Computed values

According to SCAN, ordered Hf0.75Zr0.25C (P4/mmm) has an energy of formation of -1.09 eV per atom.
At the PET-OMat-S (machine-learned potential) level, Al3CoLa3Si2 (P-62m) shows an energy of formation of -0.59 eV per atom.
According to vdW-DF3-opt1, BeMgSi2P4 (I-4) has an energy of formation of -0.38 eV per atom.
According to PET-MAD-S 1.6 (machine-learned potential), ordered Nb0.5Ta0.5Mo2 (P3m1) has an energy of formation of -0.07 eV per atom.
According to PBEsol, AlGaB2AsP3 (Pm) has an energy of formation of -0.16 eV per atom.
At the r2SCAN level, Zn3CdS3Se (R3m) shows an energy of formation of -0.90 eV per atom.
At the PBEsol level, Cu2ZnSiSeSTe2 (Cm) shows an energy of formation of -0.27 eV per atom.
At the r2SCAN level, B19 PdTi (Pmma) shows an energy of formation of -0.55 eV per atom.
According to PET-OMAD-S (machine-learned potential), PdCuSn2 (Fm-3m) has an energy of formation of -0.13 eV per atom.
According to r2SCAN, Sr2Au2AsPO8 (Amm2) has an energy of formation of -1.92 eV per atom.
According to r2SCAN+SOC, Lu4CS2 (Cmmm) has an energy of formation of -1.48 eV per atom.
At the LDA level, CSi9 (I-4) shows an energy of formation of 0.05 eV per atom.
At the PET-MAD-S 1.6 (machine-learned potential) level, SnAlMo10 (C2/m) shows an energy of formation of 0.06 eV per atom.
According to PET-OMAD-S (machine-learned potential), BiAgBaSr (F-43m) has an energy of formation of -0.62 eV per atom.
At the PBEsol level, RuInAs (P-62m) shows an energy of formation of 0.15 eV per atom.
At the PET-MAD-S 1.6 (machine-learned potential) level, ZnCd2BeTe4 (R3m) shows an energy of formation of -0.50 eV per atom.